crystal & space group & measured & functional & remark & ΔH$_{f}$ [eV atom⁻¹] \\
\hline
K2MgGeCl6 & R-3, no. 148 & - & MS-B86bl & - & -1.53 \\
LaIr$_{2}$ & Fd$\bar{3}$m & - & MACE-MPA-0 (machine-learned potential) & - & -0.72 \\
RbNaZn$_{2}$P$_{2}$ & P4mm & - & r²SCAN+D3(BJ) & - & -0.50 \\
BaRu$_{2}$GeAs & I4mm & - & GGA-PBEsol & - & -0.58 \\
SrMg$_{2}$H$_{6}$ & P$\bar{3}$1m & - & optPBE-vdW & - & -0.40 \\
Sc$_{2}$TiN$_{3}$ & I4/mmm & - & RPA@r²SCAN & - & -1.95 \\
CaMg$_{2}$As$_{2}$O$_{8}$ & P$\bar{3}$ & - & MACE-MPA-0 (machine-learned potential) & - & -2.26 \\
Pt$_{5}$Cd & C2/m & - & BEEF-vdW & doubtful: it includes the strain energy of another functional's geometry & -0.10 \\
Rh3Pt & I4/mmm & - & SCAN & - & -0.06 \\
TaWIr6 & P4/mmm & - & r²SCAN+rVV10 & - & -0.52 \\
BaTiPb$_{2}$O$_{6}$ & P4mm & - & mBEEF & - & -2.19 \\
Ca$_{2}$Al$_{2}$O$_{5}$ & Ima2 & Ca2Al2O5 (phase not stated): formation enthalpy = -704 kcal/mol (298 K) & MS1 & - & -3.17 \\
InAlSe$_{2}$ & Cm & - & rSCAN & doubtful: it includes the strain energy of another functional's geometry & -0.79 \\
Zn3CdSSe2Te & P1 & - & GGA-PBEsol & - & -0.59 \\
TlHIBr & Ima2 & - & MACE-MPA-0 (machine-learned potential) & - & -0.61 \\
CGeSi6 & Cm & - & MACE-MPA-0 (machine-learned potential) & - & 0.17 \\
Co$_{6}$Zn$_{3}$Si$_{2}$Ge & Cmmm & - & r²SCAN & - & -0.16 \\
CuAl$_{2}$BiSe$_{2}$ & I$\bar{4}$m2 & - & PET-OMAD-S (machine-learned potential) & - & -0.29 \\
Ti$_{2}$TaVC$_{2}$ & Cm & - & HSE & - & -0.65 \\
Al3BN2P2 & Cm & - & GGA-PBEsol & - & -0.71 \\
AgInS$_{2}$ & Pmn2$_{1}$ & - & LAK & doubtful: it includes the strain energy of another functional's geometry & -0.63 \\
VRu$_{2}$Zn & P4/mmm & - & HSE & - & -0.40 \\
Ni$_{5}$Al$_{3}$ & Im$\bar{3}$m & - & r²SCAN & - & -0.52 \\
RbLiTe & P-6m2 & - & HSE & doubtful: it includes the strain energy of another functional's geometry & -1.13 \\
YNbO$_{4}$ & C2/m & - & HSE & doubtful: it includes the strain energy of another functional's geometry & -3.23 \\
TiPt$_{2}$S$_{2}$Se$_{4}$ & Cm & - & BEEF-vdW & - & -0.61 \\
Ta5Pt & Cmmm & - & WC & - & -0.24 \\
SrCd$_{5}$Se$_{6}$ & C2/m & - & r²SCAN & - & -0.93 \\
SnPb4Si3 & Amm2 & - & r²SCAN & - & 0.34 \\
NaHSe & Amm2 & NaHSe (phase not stated): formation enthalpy = -27.8 kcal/mol (298 K) & RPA@r²SCAN & doubtful: it includes the strain energy of another functional's geometry & -0.67 \\
ScZrN & P-6m2 & - & r²SCAN & - & -1.39 \\
Ru2RhCo & P2/m & - & LDA & - & 0.13 \\